[r2SCAN] Nb2SSe2 [P2_1/m, #11]: calculated bandgap energy = 0.00 eV